1. HfSn (P2_13, No. 198): PBEsol with spin–orbit coupling relative increase in electrical resistivity with temperature at 300 K 0.34 % per K, specific electrical resistance at 77 K 28 μΩ cm, ρ_wire (8 nm, 300 K, best of three axes) 140 μΩ cm, current-weighted carrier mean free path ℓ (300 K) 1.4 nm, transport relaxation time τtr (Drude model, 300 K) 4.0 fs, carrier thermal conductivity at 300 K according to the Wiedemann–Franz law 5.8 W m-1 K-1
2. Ti2Ta2In (I4/mmm, No. 139): r2SCAN relative increase in electrical resistivity with temperature at 300 K 0.36 % per K, specific electrical resistance at 77 K 5.1 μΩ cm, ρ_wire (8 nm, 300 K, best of three axes) 28 μΩ cm, current-weighted carrier mean free path ℓ (300 K) 3.3 nm, transport relaxation time τtr (Drude model, 300 K) 7.9 fs, carrier thermal conductivity at 300 K according to the Wiedemann–Franz law 23 W m-1 K-1
3. CaMg2Rh (Pnma): r2SCAN relative increase in electrical resistivity with temperature at 300 K 0.36 % per K, specific electrical resistance at 77 K 3.3 μΩ cm, ρ_wire (8 nm, 300 K, best of three axes) 31 μΩ cm, current-weighted carrier mean free path ℓ (300 K) 9.9 nm, transport relaxation time τtr (Drude model, 300 K) 17 fs, carrier thermal conductivity at 300 K according to the Wiedemann–Franz law 37 W m-1 K-1
4. omega-WB2: r2SCAN relative increase in electrical resistivity with temperature at 300 K 0.43 % per K, specific electrical resistance at 77 K 1.3 μΩ cm, ρ_wire (8 nm, 300 K, best of three axes) 15 μΩ cm, current-weighted carrier mean free path ℓ (300 K) 11 nm, transport relaxation time τtr (Drude model, 300 K) 13 fs, carrier thermal conductivity at 300 K according to the Wiedemann–Franz law 64 W m-1 K-1
5. skutterudite YRu4P12: r2SCAN relative increase in electrical resistivity with temperature at 300 K 0.39 % per K, specific electrical resistance at 77 K 30 μΩ cm, ρ_wire (8 nm, 300 K, best of three axes) 290 μΩ cm, current-weighted carrier mean free path ℓ (300 K) 2.6 nm, transport relaxation time τtr (Drude model, 300 K) 7.2 fs, carrier thermal conductivity at 300 K according to the Wiedemann–Franz law 2.8 W m-1 K-1
6. HfGe (Fm-3m, No. 225): r2SCAN relative increase in electrical resistivity with temperature at 300 K 0.36 % per K, specific electrical resistance at 77 K 3.9 μΩ cm, ρ_wire (8 nm, 300 K, best of three axes) 52 μΩ cm, current-weighted carrier mean free path ℓ (300 K) 13 nm, transport relaxation time τtr (Drude model, 300 K) 19 fs, carrier thermal conductivity at 300 K according to the Wiedemann–Franz law 30 W m-1 K-1
7. Nb6AlTe (Pm-3, No. 200): PBEsol with spin–orbit coupling relative increase in electrical resistivity with temperature at 300 K 0.37 % per K, specific electrical resistance at 77 K 24 μΩ cm, ρ_wire (8 nm, 300 K, best of three axes) 190 μΩ cm, current-weighted carrier mean free path ℓ (300 K) 1.1 nm, transport relaxation time τtr (Drude model, 300 K) 3.6 fs, carrier thermal conductivity at 300 K according to the Wiedemann–Franz law 4.3 W m-1 K-1
8. IrTe2 (P-3m1): r2SCAN relative increase in electrical resistivity with temperature at 300 K 0.35 % per K, specific electrical resistance at 77 K 9.2 μΩ cm, ρ_wire (8 nm, 300 K, best of three axes) 53 μΩ cm, current-weighted carrier mean free path ℓ (300 K) 3.7 nm, transport relaxation time τtr (Drude model, 300 K) 4.8 fs, carrier thermal conductivity at 300 K according to the Wiedemann–Franz law 16 W m-1 K-1